DFT results

At the HSE06 hybrid DFT level, Rb2LiRhBr6 (#164) shows an enthalpy of formation of -1.44 eV/atom. According to DFT (PBEsol), Fe2CoPb (#216) has an enthalpy of formation of 0.37 eV/atom. At the optB86b-vdW level, Mg4SnZnO6 (#12) (remark: doubtful: it includes the strain energy of another functional's geometry) shows an enthalpy of formation of -2.30 eV/atom. According to MACE-MPA-0 (machine-learned potential), Au2In (#139) has an enthalpy of formation of -0.16 eV/atom. According to r2SCAN+rVV10, ScNi4Ga (#65) (remark: doubtful: it includes the strain energy of another functional's geometry) has an enthalpy of formation of -0.45 eV/atom. At the r2SCAN-L level, Hf2LiIn (#123) shows an enthalpy of formation of 0.10 eV/atom. At the HSE06 hybrid DFT level, NiAlP (F-43m) (remark: doubtful: it includes the strain energy of another functional's geometry) shows an enthalpy of formation of -0.61 eV/atom. According to PET-OMat-S (machine-learned potential), BaSrC4 (P-1) has an enthalpy of formation of -0.03 eV/atom. According to MACE-MPA-0 (machine-learned potential), GaNbO4 (#63) has an enthalpy of formation of -2.31 eV/atom. According to MS-PBEl, Ga2GeTe (#122) has an enthalpy of formation of -0.17 eV/atom. At the HSE06 hybrid DFT level, SnGe3Te4 (#156) (remark: doubtful: it includes the strain energy of another functional's geometry) shows an enthalpy of formation of -0.03 eV/atom. According to DFT (PBEsol), SrPbHgO2ICl (#8) has an enthalpy of formation of -1.49 eV/atom. At the r2SCAN meta-GGA level, In2Al5N4As3 (#160) shows an enthalpy of formation of -0.67 eV/atom. At the BEEF-vdW level, MgNdCo2P2 (#164) shows an enthalpy of formation of -0.74 eV/atom. At the HSE06 hybrid DFT level, LaRhAl4Si2 (#123) shows an enthalpy of formation of -0.75 eV/atom. At the r2SCAN+SOC level, ZrTiAu (#107) shows an enthalpy of formation of -0.44 eV/atom.